Relaxed structures from a DFT study of HNMe2 adsorbed on GaAs(100)-(2×2), ending in As dimers with one H each

They can include metastable forms and reference structures, such as a clean host or a free molecule. Learned potentials proposed many of the starting structures, and made any amorphous part.

A slab (As40C2Ga32H15N), relaxed in r2SCAN+rVV10 with the first 36 atoms held:
90
Lattice="11.2952 0 0 0 11.2952 0 0 0 35" pbc="T T F"
H 3.93 3.989 5
H 10.189 4.482 5
H 9.578 9.637 5
H 4.541 10.13 5
As 6.582 0.918 6.049
As 1.889 1.906 6.049
As 0.935 6.565 6.049
As 7.537 7.554 6.049
As 3.645 3.647 6.444
As 10.473 4.824 6.444
As 9.293 9.295 6.444
As 4.826 10.472 6.444
Ga 2.819 0.202 7.573
Ga 5.653 2.621 7.573
Ga 0.199 2.83 7.589
Ga 2.625 5.642 7.589
Ga 8.466 5.85 7.573
Ga 0.005 8.269 7.573
Ga 5.846 8.477 7.589
Ga 8.273 11.289 7.589
As 9.883 1.412 8.899
As 7.059 4.236 8.864
As 4.236 7.059 8.899
As 1.412 9.883 8.864
As 4.236 1.412 9.125
As 9.883 7.059 9.125
As 1.412 4.236 9.158
As 7.059 9.883 9.158
Ga 0 0 10.434
Ga 5.648 0 10.434
Ga 2.824 2.824 10.434
Ga 8.471 2.824 10.434
Ga 0 5.648 10.434
Ga 5.648 5.648 10.434
Ga 2.824 8.471 10.434
Ga 8.471 8.471 10.434
As 7.019 1.462 11.849
As 4.284 4.197 11.84
As 9.836 4.282 11.837
As 9.94 9.835 11.841
As 4.18 9.923 11.837
As 1.449 1.364 11.854
As 7.099 7.014 11.854
As 1.371 7.109 11.857
Ga 8.495 0.001 13.104
Ga 11.281 2.835 13.118
Ga 2.844 5.652 13.123
Ga 5.611 8.46 13.118
Ga 5.65 2.849 13.393
Ga 8.48 5.635 13.394
Ga 0.006 8.494 13.413
Ga 2.808 11.258 13.395
As 7.052 9.885 14.427
As 9.882 1.417 14.466
As 1.419 4.237 14.461
As 4.234 7.051 14.497
As 4.222 1.399 14.837
As 7.072 4.249 14.876
As 9.892 7.063 14.891
As 1.409 9.875 14.931
Ga 5.861 11.265 16.037
Ga 11.252 0.259 16.098
Ga 8.497 2.606 16.067
Ga 2.622 2.853 16.073
Ga 0.265 5.615 16.105
Ga 5.621 5.851 16.102
Ga 2.853 8.204 16.135
Ga 8.214 8.52 16.065
As 10.481 3.638 17.221
As 3.693 4.77 17.204
As 4.84 9.291 17.219
As 9.211 10.548 17.215
As 7.476 0.976 17.586
As 0.936 1.915 17.623
As 6.575 7.552 17.62
H 11.03 8.72 17.552
As 1.899 6.555 17.698
N 0.152 8.298 18.376
H 9.884 6.91 18.491
H 1.542 9.856 18.5
H 4.066 4.371 18.613
H 10.147 3.963 18.66
H 4.54 9.651 18.658
H 9.469 10.25 18.674
C 10.455 7.567 19.149
C 0.88 9.286 19.156
H 9.751 8.226 19.675
H 0.219 9.988 19.679
H 10.971 6.947 19.886
H 1.495 8.767 19.896

A slab (As40C2Ga32H15N), relaxed in r2SCAN+rVV10 with the first 36 atoms held:
90
Lattice="11.2952 0 0 0 11.2952 0 0 0 35" pbc="T T F"
H 3.93 3.989 5
H 10.189 4.482 5
H 9.578 9.637 5
H 4.541 10.13 5
As 6.582 0.918 6.049
As 1.889 1.906 6.049
As 0.935 6.565 6.049
As 7.537 7.554 6.049
As 3.645 3.647 6.444
As 10.473 4.824 6.444
As 9.293 9.295 6.444
As 4.826 10.472 6.444
Ga 2.819 0.202 7.573
Ga 5.653 2.621 7.573
Ga 0.199 2.83 7.589
Ga 2.625 5.642 7.589
Ga 8.466 5.85 7.573
Ga 0.005 8.269 7.573
Ga 5.846 8.477 7.589
Ga 8.273 11.289 7.589
As 9.883 1.412 8.899
As 7.059 4.236 8.864
As 4.236 7.059 8.899
As 1.412 9.883 8.864
As 4.236 1.412 9.125
As 9.883 7.059 9.125
As 1.412 4.236 9.158
As 7.059 9.883 9.158
Ga 0 0 10.434
Ga 5.648 0 10.434
Ga 2.824 2.824 10.434
Ga 8.471 2.824 10.434
Ga 0 5.648 10.434
Ga 5.648 5.648 10.434
Ga 2.824 8.471 10.434
Ga 8.471 8.471 10.434
As 4.289 4.192 11.839
As 9.831 4.282 11.838
As 9.936 9.839 11.841
As 4.181 9.927 11.838
As 1.453 1.362 11.854
As 7.019 1.461 11.852
As 7.101 7.01 11.854
As 1.371 7.109 11.854
Ga 8.494 0.003 13.114
Ga 11.271 2.823 13.109
Ga 2.847 5.65 13.112
Ga 5.624 8.471 13.11
Ga 5.651 2.848 13.4
Ga 8.473 5.625 13.404
Ga 0.004 8.495 13.405
Ga 2.818 11.267 13.403
As 1.413 4.233 14.438
As 7.057 9.883 14.436
As 9.884 1.416 14.473
As 4.238 7.059 14.476
As 4.237 1.407 14.866
As 7.064 4.234 14.904
As 9.885 7.063 14.876
As 1.409 9.882 14.914
Ga 11.235 0.228 16.102
Ga 8.501 2.577 16.098
Ga 2.583 2.848 16.062
Ga 0.243 5.609 16.067
Ga 5.627 5.89 16.093
Ga 2.859 8.227 16.099
Ga 8.246 8.534 16.073
Ga 5.893 11.263 16.067
As 10.482 3.642 17.219
As 3.654 4.81 17.205
As 4.837 9.292 17.219
As 9.289 10.47 17.251
As 7.546 0.908 17.63
As 0.926 1.905 17.62
As 1.916 6.537 17.623
As 6.583 7.563 17.621
H 3.971 4.463 18.642
H 10.168 3.993 18.657
H 10.296 7.658 18.681
H 0.789 9.456 18.67
H 4.516 9.638 18.657
H 9.651 10.088 18.703
C 10.258 7.78 19.77
C 0.674 9.502 19.759
H 9.239 7.564 20.093
N 10.601 9.152 20.101
H 0.883 10.526 20.071
H 10.945 7.04 20.204
H 1.422 8.826 20.195
H 10.414 9.344 21.077
